## C on Ga's site with added H near the interface of Al2O3 on cation-terminated In0.5Ga0.5As(001), 2.9 Å into the In0.5Ga0.5As from interface 1, its upper cation-terminated (001) face against Al2O3
HISS results
remark: one site in one model; shallow levels aren't counted; includes a wider rearrangement of the stack; the defect moves or rebonds away from this site
most stable defect charge state with the Fermi energy at the valence-band maximum of In0.5Ga0.5As: 2 e
most stable defect charge when the Fermi energy is at the bottom of the In0.5Ga0.5As conduction band: 0.00 e